## hexagonal NbTaC2 (space group P-6m2), substitutional vanadium on the Nb site, 1 out of 8
r2SCAN+SOC results
density of states within about 0.4 eV of the Fermi level: 0.384 states/eV per atom